Calculated properties

Within PBEsol, NaIO2F2 in Cmcm (remark: doubtful) is found to have a hole mass (harmonic mean over directions) of 2.021 m_e.